First-principles data

| formula | space group | system | method | remark | result |
|---|---|---|---|---|---|
| silicon oxycarbide (amorphous, 9 at% C, 0 at% H, model formula Si42C10O64) | - | reaction Si-C + H2 → Si-H + H-C of one molecule with one Si-C bond, lowest found in a search over such bonds | PBE0-D3(BJ) on r2SCAN+rVV10 geometries | barely checked against measurements; the glass is a bond-switching model; probably about 0.2 eV too low, to judge by coupled cluster on molecules | E_TS (vs. free gas + empty glass) 1.44 eV |
| amorphous In2O3 containing an H_i defect | - | 180-atom sample no. 2, Fermi level at the conduction band minimum, against ½H2 | DD-PBE0 | a learned potential made the glass; the activation energy is too high, to judge by measurements | sum of the lowest formation energy and the long-range migration barrier, charge +1 -0.18 eV |
| V_O+NH near the interface of amorphous Al2O3 on amorphous InGaZnO4 | - | 0.2 Å into the amorphous InGaZnO4 from interface 1 | r2SCAN | one site in one model; a lower structure may be missing; includes a wider rearrangement of the stack; not checked against measurements | free-radical NH binding energy (positive for binding), total charge +2 unchanged 2.42 eV |
| N on O's site with added H near the interface of amorphous SiO2 on amorphous InGaZnO4 (model 2) | - | 1.5 Å into the amorphous InGaZnO4 from interface 1 | HISS | one site in one model; the passivant doesn't stay bonded at the defect; includes a wider rearrangement of the stack; an unsure charge correction; its depth differs with its charge; not checked against measurements | E_bind of H (isolated-atom reference, positive = stable against loss of the atom), same charge +2 with and without the atom 4.21 eV |
| bare Al(111) | - | Si atom (in C3H9Si; bonded to 3 C, and to Al of the surface) of the adsorbed product of the step SiMe3(NMe2) → SiMe3* + NMe2*, coverage 0.91 per nm² | r2SCAN ΔSCF on r2SCAN+rVV10 geometries | its lab check passed, but had no case like this; the product may have lower forms | Fermi-referenced Si 2p3/2 XPS binding energy calibrated to a single measured peak 99.28 eV |
| surface decomposition of Al(CH3)* to Al* + CH3* on the mixed Al/Sc termination of Al3Sc(111) | - | - | harmonic transition-state theory on RPBE//rev-vdW-DF2 | a stray imaginary mode, so a lower structure may lie near | log₁₀ of the forward rate constant k_f (s⁻¹) at 200 °C -0.9; log₁₀ of the forward rate constant k_f (s⁻¹) at 300 °C 1.6; log₁₀ of the forward rate constant k_f (s⁻¹) at 400 °C 3.3; log10 of the reverse rate coefficient in s⁻¹ per surface site at 300 °C, for unit coverages of the reacting species 7.2 |
| 4H-SiC | P63mc | F on C's site, 4H polytype, charge +3, on the C site with 4 Si at 1.88 to 1.90 Å | r2SCAN | - | atoms-in-molecules (AIM) charge of one silicon atom 1.9 Å from the defect's center 2.79 e; average partial charge from Bader analysis of 3 silicon atoms 2.3 Å away from the defect center 2.67 e; average partial charge from Bader analysis of 3 carbon atoms 2.9 Å away from the defect center -2.73 e; average partial charge from Bader analysis of 5 carbon atoms 3.1 Å away from the defect center -2.72 e; average partial charge from Bader analysis of 4 carbon atoms 3.2 Å away from the defect center -2.71 e |
| pristine TiN(100) | - | ordered monolayer of the thiol C2H6S (R-SH → RS* + ½ H2, R = ethyl), 3.74 molecules per nm², 1 per cell | optB88-vdW on rev-vdW-DF2 geometries | this kind of calculation missed its lab check; such changes were mostly too negative; noisy by about 0.05 eV | ΔWF upon coating 0.88 eV |
| amorphous InGaZnO4 with a low mass density of 4.75 g cm⁻³ | - | O atom (bonded to 2 Ga and 1 Zn; 3.02 Å from the defect) at an O vacancy (charge 0; the missing O was bonded to 2 In and 1 Ga; nearest metals Ga at 1.6 Å, In at 1.8 Å, In at 2.4 Å, Ga at 3.4 Å and In at 3.6 Å) | r2SCAN | such values missed their lab check; a learned potential made the glass | C_Q(¹⁷O) 5.20 MHz; quadrupole asymmetry parameter η 0.50 |
| Ga2O3 | C2/m | β-gallia-type structure, axes b < c < a, β = 104°, in hydrostatic tension | RPBE | not checked against measurements; in r2SCAN an instability sets in before the peak; the crystal gives way abruptly | theoretical isotropic tensile strength σ_th (first peak in true stress) 11.5 GPa; mean linear engineering strain at peak stress 3.5 % |
| reaction HMe-amd* → Me-amd* + H* on Si-terminated MnP-type RhSi(011) (axes b < a < c) | - | HMe-amd: N,N'-dimethylacetamidine, Me-amd: N,N'-dimethylacetamidinate | harmonic transition-state theory on optB88-vdW//rev-vdW-DF2 | the same calculation in rev-vdW-DF2 missed its lab check on barriers | log₁₀ of the forward rate constant k_f (s⁻¹) at 200 °C 6.0; log₁₀ of the forward rate constant k_f (s⁻¹) at 300 °C 7.1; log₁₀ of the forward rate constant k_f (s⁻¹) at 400 °C 7.8; log10 of the reverse rate coefficient in s⁻¹ per surface site at 300 °C, for unit coverages of the reacting species 5.3; log10 of the reactive uptake coefficient per gas-surface collision at T = 300 °C 0.0 |
| β-silicon nitride | #176 | P-on-Si substitution, in the growth that favours it most, with chemical potentials relative to the elements of 0 eV for P and -1.6 eV for Si | r2SCAN with HSE06 band edges | not checked against measurements | formation energy (charge +1, Fermi level at VBM) -1.47 eV; formation energy (charge 0, Fermi level at VBM) 3.27 eV; formation energy (charge -1, Fermi level at VBM) 6.63 eV; formation energy (charge -2, Fermi level at VBM) 11.88 eV; defect formation energy at mid-gap 1.41 eV |
| reaction AlH(EtCp)* → AlH* + (EtCp)* on Al/Co-terminated CoAl(110) | - | - | harmonic transition-state theory on r2SCAN+rVV10//rev-vdW-DF2 | the same calculation in rev-vdW-DF2 missed its lab check on barriers; the energy of spin polarization is rev-vdW-DF2's; no saddle, and the path may rise further; the slab's lower magnetic state isn't used | log₁₀ of the forward rate constant k_f (s⁻¹) at 200 °C 3.5; log₁₀ of the forward rate constant k_f (s⁻¹) at 300 °C 5.2; log₁₀ of the forward rate constant k_f (s⁻¹) at 400 °C 6.4; log10 of the reverse rate coefficient in s⁻¹ per surface site at 300 °C, for unit coverages of the reacting species 5.9 |
| Fe(CO)5 adsorbed on the hydroxylated (0001) surface of α-Al2O3, with 15.3 bridging OH groups per nm² | - | coverage 0.73 per nm², intact | r2SCAN+rVV10 | - | deformation energy of the substrate 0.03 eV; adsorbate preparation energy 0.10 eV; interaction energy of adsorbate and substrate frozen in their adsorbed geometries -0.75 eV; nonlocal dispersion contribution to the adsorption energy -0.41 eV |
| monoclinic (P21/c) Hf0.5Zr0.5O2 with Mg on 3.12% of the cation sites and compensating vacancies on 1.56% of the O sites | - | clamped to the polar phase's (001) plane at 0% biaxial strain, in its own lowest orientation, one quasi-random Zr16Hf15MgO63 cell | PBEsol | not checked against measurements | energy above the polar Pca2_1 film -48.0 meV per formula unit |
| SiH2Cl adsorbed on Si-terminated C54-TiSi2(111) precovered with 10.3 Cl per nm² | - | 1.36 nm² cell | optB88-vdW//rev-vdW-DF2 | the same calculation in rev-vdW-DF2 missed its lab check on clean surfaces; the surface itself rearranges; an adsorbed state may be short-lived; the layer has a lower arrangement that the search missed; may include a further rebuilding of the surface | reaction energy to form it from the gases SiH4, HCl and H2 -1.15 eV; shift in adsorption energy vs. the clean surface (positive if weaker) 0.20 eV |
| CoSi2 (cobalt disilicide) | #225 | substrate-free layer, 0.61 nm thick, parallel to the (111) plane, 6 atomic layers, both faces Si-terminated and cut 0.77 Å above the next Co layer, with 8.2 H atoms/nm² adsorbed in an ordered layer on the top face | PBEsol on rescaled r2SCAN geometries | - | density of states at the Fermi energy per conductor atom 0.215 states/(eV atom) |
| HfO2 (polar orthorhombic, No. 29) doped with Al and V on 3.12% and 3.12% of the cation sites respectively | - | stress-free, one quasi-random Hf30AlVO64 cell | LDA | not checked against measurements | a lattice parameter 5.188 Å; b 4.957 Å; c-axis lattice constant 4.985 Å |
| amorphous SiO2 with 4.1 OH per nm² | - | RuO4 adsorbed on a full inhibitor layer of trimethoxy(propyl)silane (bound by Si(nPr)(OMe)3 + H* → SiC5H13O2* + CH4O; 2.8 per nm²), less one molecule per cell,, 1.45 nm² cell | r2SCAN+rVV10 | not checked against measurements; one patch of a glass that a learned potential made; the slab has a lower form | molecular adsorption energy, E(surface + molecule) − E(surface) − E(molecule) -0.69 eV |
| baddeleyite-type hafnium oxide | - | H interstitial adjacent to a C-on-O substitution, on the O site with 3 Hf neighbours at a mean 2.08 Å, net spin 0 μB at charge +3 and 1 μB at charge +2, in a metastable form at charge +2 | HSE06 + one-dimensional multiphonon theory | it has rearranged away from the named sites; one charge is never the lowest (negative U); from an extrapolated curve; near or past the s-wave limit, so it only shows fast capture; such values missed their lab check badly, and real capture can be far faster | electron-capture cross section of the +3 charge state at 300 K, direct multiphonon process 3.6e-13 cm²; electron-capture cross section of the +3 charge state at 150 K, direct multiphonon process 7.7e-13 cm²; electron-capture cross section of the +3 charge state at 450 K, direct multiphonon process 2.2e-13 cm²; direct multiphonon electron capture coefficient at 300 K for the defect in charge state +3 3.4e-06 cm³/s; activation energy of the electron capture cross-section near 300 K, charge state +3 -0.03 eV |
| polar o-phase (Pca21) Hf0.5Zr0.5O2 (001) film with 2 layers of metal ions and vacuum on both sides | - | polar axis c, Hf and Zr in alternate planes, with 2 H2O taken up on each face and 1 × (H⁺ taken off on the positive face and H⁺ added on the negative face) per 26 Å² cell | r2SCAN on r2SCAN+rVV10 geometries | not checked against measurements; sensitive to the arrangement of H | vacuum-level shift on going from the negatively to the positively polarised face -0.18 eV |
| two-atom system of uncharged Mg and Os in free space | - | lowest electronic state found, relative to the separate atoms | scalar-relativistic ωB97M-V | not checked against measurements; lacks spin-orbit coupling, which matters here | interatomic potential energy U(r) at r = 0.9 Å 169.0 eV; interatomic potential energy U(r) at r = 1 Å 107.5 eV; interatomic potential energy U(r) at r = 1.1 Å 68.68 eV; interatomic potential energy U(r) at r = 1.2 Å 44.39 eV; interatomic potential energy U(r) at r = 1.3 Å 29.34 eV; interatomic potential energy U(r) at r = 1.4 Å 20.00 eV |
| C segregated to the Σ75 (3 -4 0)/(2 -11 10) asymmetric grain boundary (52.2°) in fcc Cu | - | lowest arrangement found, 4.17 solute atoms per nm² | r2SCAN | the solute changed the boundary's structure; a lower structure may exist | minimum C-Cu distance 1.97 Å; avg. Bader charge (C solutes) -0.66 e; average volume of Voronoi cells centered on C solute atoms 7.7 Å³ |
| the gas-phase dissociative electron attachment e⁻ + TaCl4(OtBu) → TaCl3(OtBu) + Cl⁻ | - | - | ωB97M-V//ωB97X-D3(BJ) | not checked against measurements | thermochemical threshold at 0 K 0.27 eV |